DFT results

| compound | space group | system | functional | remark | result |
|---|---|---|---|---|---|
| Sc6Zn5Sn | - | (010) film, about 7 Å thick ({110} on the underlying cubic axes) | HISS+SOC | - | density of electronic states g(E) within roughly 0.2 eV on either side of the Fermi level 0.667 states/eV per atom |
| Y2Pd6B | P4/mmm | neutral Pd vacancy (12-fold site), 36-atom cell | r2SCAN | - | average outward relaxation of the first-neighbor shell around the defect -0.018 Å; displacement d_max of the most displaced host atom 0.196 Å |
| LaAuSTe | Pbcm | - | DD-PBE0 | - | theoretical widest gap in the density of states around E_F 1.094 eV; theoretical HOMO-LUMO gap 1.094 eV |
| YZnPO | C2/m, No. 12 | - | r2SCAN | - | atomic volume 16.4 Å³ per atom |
| Nb2Zr2B3 | C2/m, No. 12 | - | HSE06 | - | theoretical E_gap 0.00 eV |
| Ba2YPdO6 | Fm-3m, No. 225 | scandium substituting for yttrium, 1 out of 4 | PBEsol | - | density of electronic states g(E) within roughly 0.4 eV on either side of the Fermi level 0.714 states/eV per atom |
| Sc4PtCu2Al | R-3m, No. 166 | - | PBEsol | - | formation energy -0.59 eV per atom |
| ZrSn2S4Se2 | C2/m, No. 12 | 2D slab, 2L | rVV10 | - | CBM depth below vacuum 5.94 eV |
| Mn3Si | Fm-3m, No. 225 | rhodium substituting for silicon, 12.5% Rh-doped | r²SCAN+rVV10 | doubtful: the cells may be in different spin or electronic states, so their differences needn't come from the stated change | density of electronic states g(E) within roughly 0.4 eV on either side of the Fermi level 0.641 states/eV per atom; electron spin polarization in an energy window around E_F -21.05 %; total magnetization of the cell 71 Bohr magnetons; largest single-site spin moment (m_max) 3.345 Bohr magnetons |
| TiV2Co9 | P4/mmm, No. 123 | neutral missing titanium atom, 48-atom supercell, referenced to the pure elements | SevenNet-0 (machine-learned potential) | - | defect formation enthalpy ΔH_f 2.74 eV |
| La2ScAg | P4mm, No. 99 | neutral missing silver atom, simulation box of 32 atoms | PBEsol | - | density of electronic states g(E) within roughly 0.4 eV on either side of the Fermi level 1.371 states/eV per atom |
| RhCo2 | P4/nmm, No. 129 | (100) slab, 3.9 Å slab | PBEsol | - | ⟨d_NN⟩ 2.373 Å; height difference between the highest and lowest nuclei in the film 2.487 Å; minimum distance between any two atoms 2.269 Å |
| Ca2ZnNAs | P21/m, No. 11 | (010) slab, 5.7 Å slab | N12 | doubtful: it includes the strain energy of another functional's geometry | surface energy σ 0.97 J/m2 |
| Au6Zn8Ga | R-3, No. 148 | (10-11) slab, 11.9 Å slab | r²SCAN+SOC | doubtful: the cells may differ in a second way, such as a distortion that only some of them made, so their differences needn't come from the stated change | surface energy σ 0.99 J/m2 |
| Cr4SnS8 | F-43m, No. 216 | (001) slab, 5.0 Å slab | HSEsol | - | theoretical E_gap 1.08 eV |
| Sr4NiO6 | R-3c | neutral Sr vacancy (6-fold site), 44-atom cell | HSE06 | - | theoretical widest gap in the density of states around E_F 1.985 eV; theoretical HOMO-LUMO gap 0.000 eV; total magnetization of the cell 2 Bohr magnetons; largest single-site spin moment (m_max) 0.328 Bohr magnetons |
| AuCu4In | F-43m, No. 216 | neutral gold antisite on the indium site, 24-atom supercell, referenced to the pure elements | MACE-MPA-0 (machine-learned potential) | - | defect formation enthalpy ΔH_f 0.26 eV |
| ScTa2Ru | Immm | (100) surface, 9.5 Å film | HSE06 | - | theoretical E_gap 0.00 eV |
| Ti4Pd2Si3Ge | Amm2, No. 38 | - | r2SCAN | - | crystal density 6.229 g/cc; ⟨d_NN⟩ 2.456 Å; a-axis lattice constant 3.780 Å; lattice constant b 8.909 Å; length of lattice vector c 8.885 Å; mean nearest-neighbour (NN) distance of silicon for a coordination number of 9 2.568 Å |
| LaRhPF | P4/nmm, No. 129 | (100) slab, 5.8 Å slab | r2SCAN | - | surface energy σ 1.27 J/m2 |
| In2GaAlSe6 | C2/c, No. 15 | (110) slab, 8.7 Å slab | PBEsol | - | surface energy σ 0.41 J/m2 |
| PtAl3 | Pnma, No. 62 | (010) slab, 11.5 Å slab | HSE12s | - | work function φ 3.84 eV |
| KNa2Au3C6 | C2/m, No. 12 | - | PBEsol | - | crystal density 5.209 g/cc; ⟨d_NN⟩ 1.799 Å; a-axis lattice constant 11.60 Å; lattice constant b 5.610 Å; length of lattice vector c 7.625 Å; β (conventional cell) 105.9 deg |
| TiRhPtAu | I-4m2, No. 119 | (100) slab, 9.9 Å slab | HSE06 | - | density of electronic states g(E) within roughly 0.2 eV on either side of the Fermi level 0.427 states/eV per atom |
| TaNi3 | R-3m, No. 166 | (0001) slab, 12.8 Å slab | HSE06 | - | theoretical E_gap 0.00 eV |
| LaCoAl | Pbcm, No. 57 | iridium substituting for cobalt, 1 out of 8 | r2SCAN | - | substitution energy E_sub -1.76 eV |
| Fe2PtNi | I-4m2 | (100) surface, 5.5 Å film | PBEsol | - | net magnetization 1.74 Bohr magnetons per atom |
| AlTiTaO6 | P42nm, No. 102 | neutral tantalum antisite on the aluminum site, simulation box of 36 atoms | HSE06 | - | theoretical widest gap in the density of states around E_F 2.155 eV; theoretical HOMO-LUMO gap 1.416 eV; total magnetization of the cell 2 Bohr magnetons; largest single-site spin moment (m_max) 0.761 Bohr magnetons |
| SrScSn | P4/nmm, No. 129 | (100) slab, 4.8 Å slab | r²SCAN+SOC | - | work function φ 2.74 eV |
| Ca3Pt4Si2 | C2/m, No. 12 | neutral missing platinum atom (9-fold site), simulation box of 27 atoms | AM05 | - | density of electronic states g(E) within roughly 0.4 eV on either side of the Fermi level 0.474 states/eV per atom |
| La2PdAu3Ge4 | P-4m2, No. 115 | indium substituting for germanium (site 2 of 3), 1 out of 16 | r²SCAN+SOC | doubtful: it includes the strain energy of another functional's geometry | substitution energy E_sub -0.19 eV |
| FePt2Pd2Ni3 | P2/m | - | rMS-RPBEl | - | density of electronic states g(E) within roughly 0.4 eV on either side of the Fermi level 0.789 states/eV per atom; electron spin polarization in an energy window around E_F -52.81 %; largest single-site spin moment (m_max) 3.231 Bohr magnetons |